crystal, symmetry, case, method, remark, result, experiment
rutile TiO₂, -, chromium interstitial defect, DD-RSH-CAM, a lower state may be missing; less sure for a partly filled d or f shell; an unsure finite-size correction; this method missed its lab check, trap level E_t − E_v (6+/4+) 0.34 eV; trap depth E_c − E_t (6+/4+) 3.73 eV, -
the aqueous oxidation of the Si-H bond of Si(SiH3)(PH2)(OH)-H (a cluster model of silicon with phosphorus) by H2O2, -, "3 further explicit waters, etchant at 1 mol/L, multistep oxidation", ωB97M-V/SMD//B3LYP-D4, this method missed its lab check, "electronic complexation energy (reactant complex minus separated reactants) -30.7 kJ/mol; ΔE_elec of TS1 (Si–O formation, H transfer) vs. separated reactants 18.6 kJ/mol; E_el(adduct intermediate) − E_el(separated reactants) 17.5 kJ/mol; electronic energy of the second transition state relative to the separated reactants (H-O forms, Si-H breaks, O-O breaks and H transfer) 66.9 kJ/mol; ΔE_elec of the product complex vs. separated reactants -485.4 kJ/mol", -
a-SiO₂ with a surface OH coverage of 4.1 per nm², -, "HfCl4 adsorbed on a full inhibitor layer of 1,2,4-triazole (bound by triazole + OH* → C2H2N3* + H2O; 3.4 per nm²), in-plane cell area 1.45 nm²", HSE06-D3(BJ)//r²SCAN+rVV10, not checked against measurements; one patch of a glass that a learned potential made; the slab has a lower form, non-dissociative adsorption energy (negative if bound) -1.56 eV, -
a-HfO₂ with a surface OH coverage of 6.7 per nm², -, "tetrakis(dimethylamido)hafnium adsorbed on a full inhibitor layer of benzenethiol (bound by PhSH + OH* → C6H5S* + H2O; 4.2 per nm²), 10 Pa gas pressure, 1.19 nm² cell", transition-state theory on r²SCAN+rVV10, not checked against measurements; one patch of a glass that a learned potential made; with estimated vibrations, "lg θ_eq for molecular adsorption at 250 °C, with no reactions considered -8.9", -
adsorbed PF₃ on the Al/Co-terminated (110) surface of CoAl, -, slab cell with a surface area of 0.91 nm², rev-vdW-DF2, -, work function of the adsorbate-covered surface at 1.1 per nm² 5.25 eV; mean atoms-in-molecules (Bader) net charge per adsorbate at 1.1 per square nanometre -0.20 e; work function of the adsorbate-covered surface at 2.2 per nm² 5.41 eV; mean atoms-in-molecules (Bader) net charge per adsorbate at 2.2 per square nanometre -0.18 e; work function of the adsorbate-covered surface at 3.3 per nm² 5.49 eV; mean atoms-in-molecules (Bader) net charge per adsorbate at 3.3 per square nanometre -0.16 e, -
O-deficient site (V_O) with added N close to the a-Al₂O₃/a-InGaZnO₄ interface, -, "depth in a-Al₂O₃ = 0.4 Å, relative to interface 2", TASK, one site in one model; includes a wider rearrangement of the stack; the same calculation in HSE06 missed its lab check, +2/-1 trap level above the valence band edge of amorphous InGaZnO₄ 0.88 eV, -
"Si(100)-(2×1):H,NH₂ (one of each per dimer, NH₂ at the same end of every dimer in a row)", -, "band of the N-H stretch of weakly hydrogen-bonded NH bonded to two Si (one mode per cell) at the reacting site after the step N-H* + SiMe3(NMe2) → N-SiMe3* + HNMe2, 1.2 nm² per periodic cell", rev-vdW-DF2, not checked against measurements; the product may have lower forms, I_IR per cell (E ⊥ surface) 0.2 km/mol, -
cyclo[C(C(CH)(CH₃))CCHC(CH₃)(O)CHCH](ads) → cyclo[C(C(C)(CH₃))CCHC(CH₃)(O)CHCH](ads) + H(ads) on Ru(10-11), -, -, r²SCAN+rVV10//rev-vdW-DF2, not checked against measurements, ΔE_rxn (species adsorbed separately) -0.29 eV, -
"β-Si3N4(0001) with 6.0 OH and 6.0 NH per nm², carrying the product of O-H* + MoOF4 → O-MoOF3* + HF", -, "reaction MoOF3* + H2 → MoHOF2* + HF, 10 Pa gas pressure, 1.50 nm² cell", transition-state theory on r²SCAN+rVV10, not checked against measurements; the precursor's own reaction is doubtful; the slab has a lower form, activation energy for reaction out of the adsorbed state from the Arrhenius equation at 250 °C 1.61 eV; log10 of the pre-exponential factor for the reaction from the adsorbed state in s⁻¹ at 250 °C 10.8; log10 of the forward rate constant from the adsorbed state (s⁻¹) at 250 °C -4.8; log10(k_rev/s⁻¹) at 250 °C 7.2; Arrhenius activation energy for product desorption into the gas phase at 250 °C 0.70 eV; log10 of the pre-exponential of the product desorption step in s⁻¹ at 250 °C 16.4, -
the gas-phase dissociative electron attachment e⁻ + PdH → Pd + H⁻, -, -, CCSD(T)//ωB97X-D3(BJ), not checked against measurements, minimum energy thermochemically required for the reaction at 0 K 1.62 eV, -
interstitial hydrogen in low-density amorphous InGaZnO₄ (5.24 g/cm³), -, "structure 6, 168 atoms per cell", r²SCAN + transition-state theory, "a learned potential made the glass; the activation energy is too high, to judge by measurements", base-10 logarithm of the defect diffusivity in cm²/s at 100 °C in the +1 charge state -21.3; base-10 logarithm of the defect diffusivity in cm²/s at 200 °C in the +1 charge state -17.1; base-10 logarithm of the defect diffusivity in cm²/s at 300 °C in the +1 charge state -14.3; base-10 logarithm of the defect diffusivity in cm²/s at 400 °C in the +1 charge state -12.4, -
"Cl-covered Si(001)-2×1, strained by −1.5% in its plane", -, "reaction C (second layer) + Si (top layer) → C (top layer) + Si (second layer) (direct exchange between the top two layers; the two bonded atoms swap places directly, with no adatom or vacancy to help), in-plane supercell area 2.29 nm²", transition-state theory on rev-vdW-DF2//r²SCAN+rVV10, not checked against measurements, common logarithm of the reaction rate constant over the barrier (s⁻¹) at T = 400 °C -10.6; common logarithm of the reaction rate constant over the barrier (s⁻¹) at T = 600 °C -5.1; common logarithm of the reaction rate constant over the barrier (s⁻¹) at T = 800 °C -1.6; common logarithm of the reaction rate constant over the barrier (s⁻¹) at T = 1000 °C 0.8, -
Ir(111) with 1.0 F per nm² on its terrace, -, "etch step *Ir + *F → IrF(g) (the Ir is an adatom, and takes F from the terrace), 1.02 nm² cell", r²SCAN+rVV10, not checked against measurements; another form of the site takes a further ligand with no barrier; the saddle may be that of another motion, activation barrier 0.27 eV; reverse activation barrier relative to the adsorbed products 0.48 eV, -
polar orthorhombic ZrO₂, -, bismuth on the zirconium site, DD-RSH-CAM, "spin-orbit coupling matters here, and is left out; this method missed its lab check", trap level E_t − E_v (+/-) 2.59 eV; trap depth E_c − E_t (+/-) 3.87 eV, -
Mo, Im-3m, held under 4 GPa hydrostatic compression, r2SCAN meta-GGA, -, cell parameter a 3.136 Å, "Mo (bcc, Im-3m) at ambient pressure: a = 3.147 Å (powder, 298 K, filings annealed 1000 C for 3 h)"
CHOH(a) → HCO(a) + H(a) on the Al-terminated (110) face of Al₃Ta, -, -, optB88-vdW//rev-vdW-DF2, not checked against measurements, ΔE_rxn (species adsorbed separately) -0.25 eV, -
the gas-phase dissociative electron attachment e⁻ + BH2F → BHF⁻ + H, -, -, PBE0-D3(BJ)//ωB97X-D3(BJ), not checked against measurements, minimum energy thermochemically required for the reaction at 0 K 4.09 eV, -
gas-phase abstraction Ir(acac)(CO)2 + H → Ir(CH3C(O)CHC(CH2)O)(CO)2 + H2, -, acac: acetylacetonate, PBE0-D3(BJ)//ωB97X-D3(BJ), the same calculation in ωB97M-V missed its lab check on transition metals' reaction enthalpies, 298 K reaction enthalpy -36.5 kJ/mol, -
reaction TaH₂Cl₃(g) → TaHCl₃(g) + H(g), -, -, ωB97M-V//ωB97X-D3(BJ), not checked against measurements, D_0 2.48 eV, -
Ge–O bond cleavage in Ge(OH)₃-OH by F⁻ in aqueous solution, -, "associative attack at 1 molar etchant, with 3 more water molecules included explicitly", ωB97M-V/SMD//B3LYP-D4, this method missed its lab check; the change with temperature is unreliable, largest free energy barrier at 80 °C measured from the reactants or any preceding minimum 81.6 kJ/mol; log10 of the per-bond transition state theory rate in s⁻¹ at 80 °C in 1 M etchant 0.8, -
Cl on O's site in amorphous In-Ga-Zn oxide (In:Ga:Zn = 5:1:6), -, "at an O site originally bonded to Zn at 1.91 Å, Zn at 1.93 Å, Zn at 1.94 Å, Zn at 1.98 Å, Fermi level at the conduction band minimum, against ½Cl2 and ½O2", r2SCAN meta-GGA, a learned potential made the glass; not checked against measurements; one site in one model; in a larger cell the conduction band may take its electrons, "E_form, charge state -1 2.99 eV", -
amorphous Ga2O3, -, "Ga atom (bonded to 5 O at 1.81 to 2.03 Å), defect-free, quenched sample 1", r2SCAN meta-GGA, "such values missed their lab check; a learned potential made the glass; the sign means little, as η is near 1", ⁷¹Ga quadrupole coupling C_Q (eQV_zz/h) -10.5 MHz; quadrupole asymmetry parameter η 0.90, -
"breakup of surface-bound SiH₂Cl into surface-bound SiH₂ and Cl fragments on (021)-oriented, Si-terminated C49 TiSi₂ (crystal axes chosen so that a < c < b)", -, -, harmonic transition-state theory on rev-vdW-DF2, this method missed its lab check on barriers, "lg(k_fwd/s⁻¹) at 200 °C 6.4; lg(k_fwd/s⁻¹) at 300 °C 7.4; lg(k_fwd/s⁻¹) at 400 °C 8.2; log10 of the reverse rate coefficient in s⁻¹ per surface site at 300 °C, for unit coverages of the reacting species 4.8", -
reaction Al(CH3CH(CH2)CH3)2(N(CH3)2)* → Al(CH3CH(CH2)CH3)(N(CH3)2)* + CH3CH(CH2)CH3* on Al-terminated Al3Ti(110), -, -, RPBE//rev-vdW-DF2, this method puts whole depositions too far uphill, ΔE_rxn (species adsorbed separately) -0.52 eV, -